r²SCAN+rVV10 gives the (001) surface of CuTa2S4 (copper tantalum sulfide) [#31] a surface formation energy of 0.81 J m-2. r²SCAN+rVV10 gives the (152) surface of CsHgScTe3 [Cmcm] a surface formation energy of 0.39 J m-2. r²SCAN+rVV10 predicts that La8Te2S2I5(0001) [#164] has a surface formation energy of 0.11 J m-2. r²SCAN gives B20 MnSi(201) a surface formation energy of 1.85 J m-2.